Computed values

PBEsol predicts that CdHgS2 (#156) (remark: doubtful) has an average lattice thermal conductivity at 300 K of 2.011 W/(m·K), a κ_lat ⊥ c at 300 K of 2.229 W/(m·K), a κph ∥ c at 300 K of 1.575 W/(m·K) and a direction-averaged lattice contribution to the thermal conductivity at 300 K with every element isotopically pure of 2.036 W/(m·K).
PBEsol predicts that L12 GeNi3 (#221) (pressure: 4 GPa) has a cell volume per atom of 10.8 Å^3/atom.
PBEsol predicts that BN (#194) has a ρ_calc of 3.853 g/cc, a mean nearest-neighbour distance of 1.749 Å, a length of lattice vector a of 2.484 Å, a lattice parameter c of 4.004 Å and a minimum nearest-neighbour distance for B of 1.749 Å. When BN (cubic, zincblende, F-43m) is measured, the density is 3.48 g/cm³ (theoretical density).
SevenNet-0 (machine-learned potential) predicts that GaInN3Sc (#156) has a lowest zone-centre optic mode frequency (negative when imaginary) of -46.00 cm^-1.